r2SCAN predicts that a Ga atom (bonded to 4 O; 3.80 Å from the defect) at interstitial H (charge +1; as a hydroxyl; nearest metals Zn at 2.3 Å, Ga at 2.4 Å, Zn at 2.8 Å, Ga at 3.0 Å and Ga at 3.1 Å) in amorphous Ga-Zn-O with Ga:Zn = 2:1 (remark: such values missed their lab check; a learned potential made the glass) has a nuclear quadrupole coupling constant C_Q of ⁷¹Ga of -20.7 MHz and a ηQ of 0.49. LAK on r²SCAN geometries gives a Ga atom (with a share of the trapped electrons; neighbours O at 1.92, 1.94, 2.04 and 2.21 Å; nearest metal Ga at 2.64 Å; 1.66 Å from the defect) at an O vacancy (charge 0; the missing O was bonded to 1 In and 3 Ga; nearest metals Ga at 1.6 Å, Ga at 1.7 Å, Ga at 2.3 Å, In at 2.7 Å and Ga at 3.2 Å) in amorphous In-Ga-O with In:Ga = 1:2 (remark: such values missed their lab check; a learned potential made the glass) a nuclear quadrupole coupling constant C_Q of ⁷¹Ga of -18.3 MHz and a ηQ of 0.69. HSE06 on r²SCAN geometries gives a Ga atom (bonded to 4 O; 2.50 Å from the defect) at an O vacancy holding two H (charge +2; as one H on metal and a hydroxyl; the missing O was bonded to 2 Ga and 1 Zn; nearest metals Ga at 1.8 Å, Ga at 2.1 Å, Zn at 2.5 Å, Ga at 2.9 Å and Ga at 3.1 Å) in amorphous Ga-Zn oxide (Ga:Zn = 5:1) (remark: such values missed their lab check; a learned potential made the glass) a nuclear quadrupole coupling constant C_Q of ⁷¹Ga of -22.5 MHz. r2SCAN gives a Ga atom (bonded to 4 O at 1.79 to 1.88 Å) in amorphous form of Ga2O3 (defect-free, quenched sample 5) (remark: such values missed their lab check; a learned potential made the glass; the sign means little, as η is near 1) a nuclear quadrupole coupling constant C_Q of ⁷¹Ga of -21.1 MHz and a ηQ of 0.96. LAK on r²SCAN geometries gives a Ga atom (bonded to 5 O; 3.50 Å from the defect) at an O vacancy holding one H (charge +1; as H on metal; the missing O was bonded to 1 In, 2 Ga and 1 Zn; nearest metals Ga at 1.8 Å, Zn at 2.1 Å, Ga at 2.3 Å, In at 2.4 Å and Ga at 3.5 Å) in non-crystalline In–Ga–Zn oxide with [In]:[Ga]:[Zn] = 1:4:1 (remark: such values missed their lab check; a learned potential made the glass) a nuclear quadrupole coupling constant C_Q of ⁷¹Ga of 23.7 MHz. r2SCAN gives a Ga atom (bonded to 5 O at 1.88 to 2.13 Å) in amorphous In-Ga-O with In:Ga = 1:5 (defect-free, quenched sample 8) (remark: such values missed their lab check; a learned potential made the glass) a nuclear quadrupole coupling constant C_Q of ⁷¹Ga of 13.5 MHz and a ηQ of 0.47.